With HSE06 with spin-orbit coupling where it matters, at 300 K, we obtain for Li4VO4F [Cc] a HSE06 density-of-states hole mass mdh of 8.36 mₑ and a density of states effective mass for electrons mde with the HSE06 hybrid functional of 13.15 mₑ.

With HSE06 with spin-orbit coupling where it matters, at 300 K, we obtain for stannite CuZn2GaSe4 a HSE06 density-of-states hole mass mdh of 0.70 mₑ.

With HSE06 with spin-orbit coupling where it matters, at 300 K, we obtain for AgZnInSe3 [Cm] a HSE06 density-of-states hole mass mdh of 1.60 mₑ.

With HSE06 with spin-orbit coupling where it matters, at 300 K, we obtain for defect chalcopyrite ZnAl2Se4 a HSE06 density-of-states hole mass mdh of 1.65 mₑ.

Calculations on phoenicochroite (Pb2CrO5) (carriers: holes) with HSE06 with spin-orbit coupling where it matters, at 300 K yield a HSE06 density-of-states hole mass mdh of 3.84 mₑ.

With HSE06 with spin-orbit coupling where it matters, at 300 K, we obtain for Ba4CaTi5O15 [P4/mmm] a HSE06 density-of-states hole mass mdh of 3.52 mₑ.

Calculations on SrZn2O3 [Immm] with HSE06 with spin-orbit coupling where it matters, at 300 K yield a HSE06 density-of-states hole mass mdh of 3.23 mₑ.

Calculations on GaS [R-3m] with HSE06 with spin-orbit coupling where it matters, at 300 K yield a HSE06 density-of-states hole mass mdh of 1.09 mₑ.

With HSE06 with spin-orbit coupling where it matters, at 300 K, we obtain for thortveitite-type Sc2Si2O7 a HSE06 density-of-states hole mass mdh of 5.52 mₑ.

With HSE06 with spin-orbit coupling where it matters, at 300 K, we obtain for chalcopyrite CdSnAs2 a HSE06 density-of-states hole mass mdh of 0.29 mₑ.

With HSE06 with spin-orbit coupling where it matters, at 300 K, we obtain for SrAs2S4 [P1] a HSE06 density-of-states hole mass mdh of 2.39 mₑ and a density of states effective mass for electrons mde with the HSE06 hybrid functional of 0.87 mₑ.

With HSE06 with spin-orbit coupling where it matters, at 300 K, we obtain for LaCuOTe [P4/nmm] a HSE06 density-of-states hole mass mdh of 0.54 mₑ and a density of states effective mass for electrons mde with the HSE06 hybrid functional of 0.49 mₑ.

With HSE06 with spin-orbit coupling where it matters, at 300 K, we obtain for Ca2AgTaO6 [P2_1/m] a HSE06 density-of-states hole mass mdh of 3.75 mₑ.

With HSE06 with spin-orbit coupling where it matters, at 300 K, we obtain for CdSnP2 chalcopyrite a HSE06 density-of-states hole mass mdh of 0.44 mₑ.

With HSE06 with spin-orbit coupling where it matters, at 300 K, we obtain for wurtz-stannite AgCd2GaS4 a HSE06 density-of-states hole mass mdh of 1.37 mₑ.

With HSE06 with spin-orbit coupling where it matters, at 300 K, we obtain for SnP2Se6 [R3] a HSE06 density-of-states hole mass mdh of 2.96 mₑ.

Calculations on chalcopyrite AgGaTe2 with HSE06 with spin-orbit coupling where it matters, at 300 K yield a HSE06 density-of-states hole mass mdh of 0.34 mₑ and a density of states effective mass for electrons mde with the HSE06 hybrid functional of 0.10 mₑ.

With hybrid DFT (HSE06), we obtain for Ra2PrInSe5 [Cmc2_1] (remark: without spin-orbit coupling) a HSE06 density-of-states hole mass mdh of 1.09 mₑ, a density of states effective mass for electrons mde with the HSE06 hybrid functional of 0.26 mₑ, a valence-band Nv*K* at the HSE06 level of 1.5, a smallest principal hole effective mass (HSE06) of 0.38 mₑ, a mh* in the heaviest direction (HSE06) of 2.19 mₑ and a minimum same-k energy spacing between the topmost valence band and the next near the valence band maximum in HSE06 of 0.05 eV.

Calculations on S4N2 [P4_2nm] with HSE06 with spin-orbit coupling where it matters, at 300 K yield a HSE06 density-of-states hole mass mdh of 16.24 mₑ and a density of states effective mass for electrons mde with the HSE06 hybrid functional of 1.48 mₑ.